DFT results

- TiZrSeTe3 [P1]: rVV10 density of states N(E) averaged over approximately E_F ± 0.4 eV 0.434 states/eV per atom
- Au₃Pt [P6̄m2], Co incorporated on the Pt sublattice (CoPt), on 1 of 9 sublattice sites: PBEsol (remark: doubtful) density of states N(E) averaged over approximately E_F ± 0.4 eV 0.481 states/eV per atom
- In₂Pd₅Sc [I4/mmm], neutral Sc on the In site (ScIn), supercell of 32 atoms: HSE06 density of states N(E) averaged over approximately E_F ± 0.4 eV 0.249 states/eV per atom
- Pd₂AsTe, (112̄0) surface slab, ~8 Å thick, outermost Te replaced by Se: PBEsol (remark: doubtful) density of states N(E) averaged over approximately E_F ± 0.2 eV 0.451 states/eV per atom
- BaYCuSe3 [Cmcm], Ca substituting for Ba, 1 in 6: r2SCAN lattice parameter a 4.143 Å, b lattice parameter 13.90 Å, lattice parameter c 10.64 Å, mean distance between the dopant and its 6 nearest neighbours 3.177 Å, atomic volume change ΔΩ/Ω_0 -1.549 %
- (1 1 0)-oriented IrRu surface [I4₁/amd], d_slab = 6.7 Å: LDA (remark: doubtful: it includes the strain energy of another functional's geometry) surface formation energy 3.8 J/m^2
- (1 0 0)-oriented PdMgSrSi₂ surface [I4̄m2], d_slab = 4.2 Å: r2SCAN (remark: doubtful) density of states N(E) averaged over approximately E_F ± 0.2 eV 0.505 states/eV per atom
- Ga₂CuRh₂MnTi₂ [P4̄m2], neutral Mn on the Ga site (MnGa), 32-atom cell, chemical potentials of the pure elements: PET-OMat-S (machine-learned potential) energy of formation 1.2 eV
- AuAgCoY₈ [Cm]: WC density of states N(E) averaged over approximately E_F ± 0.4 eV 0.951 states/eV per atom
- Fe3RhSb8 [P2/m], neutral Fe vacancy (site 2 of 2), 24-atom cell: PBEsol+DMFT highest long-lived on-site d-electron moment in the paramagnetic (PM) phase 0.584 μ_B, max. d-shell μ_inst 1.753 μ_B
- B1 MgO, Cr incorporated on the Mg sublattice (CrMg), on 1 of 27 sublattice sites: r2SCAN lattice parameter a 4.213 Å, mean distance between the dopant and its 6 nearest neighbours 2.150 Å, atomic volume change ΔΩ/Ω_0 0.596 %
- (1 0 0)-oriented Ga₄InP₄Sb surface [Imm2], d_slab = 4.0 Å: WC (remark: doubtful: it includes the strain energy of another functional's geometry) surface formation energy 0.6 J/m^2
- AgCuAsO4 [I-4], Pt substituting for Ag, 1 in 4: r2SCAN substitution energy 1.5 eV
- Sn₂Sr₃BaO₈ [Amm2]: PBEsol E_f -2.5 eV atom⁻¹
- (1 1 0)-oriented Mg₄Ca₃ surface [I4/mmm], d_slab = 7.9 Å: vdW-DF-cx (remark: doubtful) density of states N(E) averaged over approximately E_F ± 0.2 eV 0.844 states/eV per atom
- CaPt2Ga2 [P4/nmm]: HSE06 (remark: doubtful: it includes the strain energy of another functional's geometry) E_f -1.0 eV atom⁻¹
- FeMoV₂ [P4/mmm], Cu incorporated on the Fe sublattice (Cu_Fe), on 1 of 8 sublattice sites: r2SCAN lattice parameter a 4.173 Å, lattice parameter c 2.986 Å, mean distance between the dopant and its 8 nearest neighbours 2.602 Å, atomic volume change ΔΩ/Ω_0 0.533 %
- A15 Mo3Pt [Pm-3n], Pb substituting for Pt, 1 in 8: r2SCAN density of states N(E) averaged over approximately E_F ± 0.4 eV 0.926 states/eV per atom
- BaMo2F8 [Immm], (010) surface, 8.3 Å film: HSE06 (remark: not the ground state) valence band maximum below the vacuum level 6.4 eV
- Al₅GaAs₆ [P2]: r2SCAN lattice parameter a 5.675 Å, b lattice parameter 5.675 Å, lattice parameter c 8.974 Å
- NiMoTi₂ [P4/mmm]: EAM (force field) VRH shear modulus G 59.96 GPa, Hill-averaged Young's modulus 157.3 GPa, elastic tensor component C11 199.7 GPa, elastic tensor component C12 112.6 GPa, elastic tensor component C13 117.6 GPa, elastic tensor component C33 164.9 GPa
- Hf4Cu4Ge2Si2BiSb3 [Fmm2]: r²SCAN+SOC calculated energy band gap 0.0 eV
- LaYPS [R3m], (11-20) surface, 10.1 Å film: LDA work function 3.0 eV
- (1 1 0)-oriented MoW₅ surface [P4/mmm], d_slab = 4.5 Å: r2SCAN (remark: doubtful) density of states N(E) averaged over approximately E_F ± 0.2 eV 0.845 states/eV per atom